First-principles data

We ran Boltzmann equation in the hybrid HSE06 on CoAs2O6 (P-31m) (temperature: 300) (remark: without scattering by spins) and found that its average κ_L at 300 K (HSE06, BTE) is 19.22 W/m-K, its smallest principal value of the HSE06 BTE lattice thermal conductivity tensor at 300 K is 10.69 W/m-K and its HSE06 Boltzmann-transport lattice thermal conductivity anisotropy (highest/lowest direction) at 300 K is 2.20.
When Ba3Ru2O9 (R-3c) is calculated with r2SCAN meta-GGA, the shear modulus G is 31 GPa and the elastic modulus (E) is 83 GPa.
We ran r2SCAN meta-GGA on Ho2Re2C3 (C2/m) and found that its atomic volume is 14.0 Å^3/atom.
When MnMoNb4 (P4/mmm, #123) (double counting: fixed, bands: r2scan, kelvin: 600) is calculated with r2SCAN+DMFT at 600 K with a fixed double counting, the sensitivity of the electrical resistivity to a factor-of-ten decrease in the assumed scattering rate is 87 %.
We ran Meep, on r2SCAN on GaSc4Y5Ge3 (Cm, #8) (gap: HSE06, wavelength: 193, period: 100, width: 30, height: 150) and found that its extinction ratio of the wire grid at 193 nm is 19.6 dB and its wire-grid transmittance T at λ = 193 nm is 30 %.
When rock-salt yttrium(III) phosphide is calculated with r2SCAN+rVV10, the volumetric mass density is 4.38 g/cm3, the E_compound − E_competing phases is -271 meV per atom, the cohesive energy (E_coh) is 5.83 eV atom⁻¹ and the Fermi-level density of states is 0.08 per eV per atom. As measured, YP (Fm-3m) has a density of 4.32 g/cm³ (X-ray) and a cohesive energy of 1051 kJ/mol (heats of formation).
When Hf5ScN5 (C2/m, #12) is calculated with r2SCAN meta-GGA, the volumetric mass density is 12.12 g/cm3, the E_compound − E_competing phases is 32 meV per atom, the cohesive energy (E_coh) is 7.25 eV atom⁻¹ and the Fermi-level density of states is 0.34 per eV per atom.
We ran r2SCAN+rVV10 on CdSr2Br6 (P2_1/c, #14) and found that its atomic volume is 30.2 Å^3/atom.
We ran Boltzmann equation in the hybrid HSE06 on V3SnO9 (Cc, #9) (temperature: 300) (remark: without scattering by spins) and found that its directionally averaged HSE06 κ_L at 300 K is 4.6 W/m-K, its smallest principal value of the HSE06 BTE lattice thermal conductivity tensor at 300 K is 3.49 W/m-K and its HSE06 Boltzmann-transport lattice thermal conductivity anisotropy (highest/lowest direction) at 300 K is 1.54.
We ran r2SCAN meta-GGA on Ga3PdSm (I-4m2, #119) (remark: 4f levels left out) and found that its computed electronic band gap is 0.00 eV.
We ran strained cells' stresses (r2SCAN+rVV10) on Cd4TeSe3 (P-43m, #215) (temperature: 300, carriers: electrons, doping: 18) and found that its longitudinal (P-wave) modulus fed into AMSET is 69 GPa.
When ScIn3S6 (R3) is calculated with r2SCAN+rVV10, averaged at 300 K, the ⟨m_h*⟩ is 1.38 m0.
When clinopyroxene CaZnGe2O6 (C2/c) is calculated with HSE06 hybrid DFT, the computed electronic band gap is 4.51 eV.
We ran r2SCAN meta-GGA on Sc2Ir3Al (Cmmm) and found that its formation enthalpy is -1.08 eV atom⁻¹.
When Zr2SiN (P6_3/mmc, #194) is calculated with r2SCAN meta-GGA, the shear modulus G is 88 GPa and the elastic modulus (E) is 225 GPa.
We ran r2SCAN+rVV10 on NaAg2AsSe4 (I-42m) and found that its formation enthalpy is -0.32 eV atom⁻¹.